antiperovskite InFe$_{3}$N; r2SCAN; enthalpy of formation: 0.04 eV per atom
orthorhombic ScAlSe3 (space group Pnma, No. 62); r²SCAN+rVV10; enthalpy of formation: -1.47 eV per atom
K8Sr8BiV7O32 (space group P1); r2SCAN; enthalpy of formation: -2.73 eV per atom
Sr$_{5}$O$_{9}$As$_{2}$ (space group P2$_{1}$, monoclinic); HSE06; enthalpy of formation: -2.39 eV per atom
Ca2AuSb (space group Fm-3m); r2SCAN; enthalpy of formation: -1.02 eV per atom
Gd2S3-type Y$_{2}$O$_{3}$ (space group Pnma, orthorhombic); r2SCAN; enthalpy of formation: -3.77 eV per atom [experiment: Y2O3 (Ia-3): formation enthalpy -1905.3 kJ/mol (298 K)]
Ti4MoSi4 (space group P41212); r2SCAN; enthalpy of formation: -0.80 eV per atom
Y$_{3}$Ge$_{5}$Br (space group I-4m2, tetragonal); r²SCAN+rVV10; enthalpy of formation: -0.91 eV per atom
HfBaRb$_{2}$O$_{4}$ (space group P2/c, monoclinic); r²SCAN+rVV10; enthalpy of formation: -2.75 eV per atom
Mg$_{2}$Dy$_{15}$I$_{15}$Cl$_{32}$ (space group P1, triclinic); optB86b-vdW; enthalpy of formation: -2.06 eV per atom
Zn$_{2}$Tc$_{5}$W$_{7}$Si$_{22}$ (space group Cmmm, orthorhombic); PBEsol; enthalpy of formation: -0.49 eV per atom
CsC$_{8}$ (space group P6$_{3}$/mmc, hexagonal); r2SCAN; enthalpy of formation: -0.06 eV per atom [experiment: CsC8 (phase not stated): formation enthalpy -83.2 kJ/mol]